## Mo2NbTa (Pmmm), biaxially strained by -3% in the (010) plane
r2SCAN meta-GGA results
remark: without LO-TO splitting
highest zone-center phonon: 272 cm-1

## La6Cu2ZnAg3 (I4mm), on the lattice of Y6Cu2ZnAg3
GGA-PBEsol results
calculated band gap: 0.00 eV

## Ta5Mo (Cmmm)
HSE06 hybrid DFT results
remark: doubtful: it includes the strain energy of another functional's geometry
formation energy: -0.08 eV/atom

## FeBaSO6 (P312)
r2SCAN meta-GGA results
remark: doubtful
hole mass (harmonic mean over directions): 2.958 m_e

## Mn2LaSi2N (Cmmm), uniaxially strained by -1% along [100]
r2SCAN meta-GGA results
magnetic moment: 0.00 μB/atom

## C3Cl3N3 (C2/c)
HSE06+D3 results
lattice constant a: 13.00 Å
lattice constant b: 7.476 Å
lattice constant c: 7.765 Å
density: 1.871 g/cm³
mean distance to the nearest neighbour: 1.448 Å
β of the conventional cell: 119.9 °

## MoSrF6 (R-3m)
GGA-PBEsol results
formation energy: -2.97 eV/atom

## NiRb2F5 (P4/mmm), (001)-layered antiferromagnetic order
r2SCAN meta-GGA results
lattice constant a: 5.980 Å
lattice constant c: 3.996 Å
density: 3.773 g/cm³
mean distance to the nearest neighbour: 2.118 Å